First-principles data

Compound & Symmetry & Method & Result \\
\hline
monoclinic CsH$_3$Se$_2$O$_8$ & P2$_1$/c & r2SCAN & mean Bader charge on cesium atoms 0.94 e; mean Bader charge on hydrogen atoms 0.66 e; mean Bader charge on selenium atoms 2.94 e; mean Bader charge on oxygen atoms -1.10 e \\
SrCaAg2P2 & P-3m1 & GW (G₀W₀@r²SCAN) & renormalisation factor Z at the valence-band maximum 0.75; QP renormalization factor Z$_{CBM}$ 0.76 \\
HfZrBiP & P-3m1 & r2SCAN & ρλ along the worst axis 52.2 ×10⁻¹⁶ Ω m² \\
BiAlO3 & Pnma & r2SCAN & E$_f$ -2.24 eV atom⁻¹ \\
tetragonal Ca$_2$NiPd$_3$Ge$_4$ & P$\bar{4}$m2 & r2SCAN & B$_0$ 100 GPa \\
thortveitite-type Mg2As2O7 & C2/m & r2SCAN & Pugh's ratio B/G 2.06; compressional wave velocity 6.95 km/s; v$_t$ 3.77 km/s; v$_m$ 4.21 km/s; θ$_D$ 550 K; κ$_L$,min 1.6 W m⁻¹ K⁻¹ \\
orthorhombic Ca$_2$Pd$_2$Cu & Fdd2 & r2SCAN & Ca 3d projected DOS at the Fermi level (states/eV per Ca atom) 0.26; Pd 4d projected DOS at the Fermi level (states/eV per Pd atom) 0.12; Cu 3d projected DOS at the Fermi level (states/eV per Cu atom) 0.12 \\
orthorhombic CuPdSbS$_3$ & P2$_1$2$_1$2$_1$ & r2SCAN & energy separation ΔE to the next valence band 0.00 eV \\